First-principles data

compound	space group	case	functional	remark	calculated energy band gap [eV]	lab value
tetragonal aluminum orthoniobate (AlNbO4)	P-4m2, no. 115	-	GW (G0W0@PBEsol)	-	3.7	-
cubic strontium tin oxide (SrSnO3)	Pm-3m, no. 221	with the lattice vectors of SrRuO3	HSEsol	-	4.8	unstrained SrSnO3 (Pnma): band gap = 4.0 eV (approximate value)
rhombohedral AuLi7O4	R-3m, no. 166	4 GPa	GLLB-SC	-	5.0	-
N-phase sodium metaniobate	-	-	B3LYP	-	4.5	NaNbO3 (Pbcm): band gap = 3.26 eV
Zn4SSe2Te	Pmm2	+1% uniaxial strain along [100]	vdW-DF-cx	-	1.2	-
HfTi3O8	Immm	+0.75% biaxial strain in the (001) plane	HSE06	-	3.5	-
tetragonal HfTi6N7	I4/mmm, no. 139	+2% biaxial strain parallel to (001)	LDA	-	0.0	-
monoclinic As2Sb2SeTe5	Pm, no. 6	-	GW (G0W0@PBE)	doubtful: the k-points may have missed a band edge, or a crossing of bands	0.3	-
B1 zinc monoxide	-	-1% biaxial strain parallel to (110)	HSE06@PBE	-	2.5	unstrained ZnO (hexagonal): band gap = 3.2 eV (300 K, direct)
tetragonal MgZnO2	P-4m2, no. 115	-	PBE+D4	-	1.8	Mg0.5Zn0.5O (alloy): band gap = 4.5 eV (film, metastable solid solution)
KCdI3	Pm-3m	at 8 GPa	WC	-	0.0	-
tetragonal Sr2HfNbO6	I4/m, no. 87	-0.75% biaxial strain parallel to (100)	PBE	-	0.0	-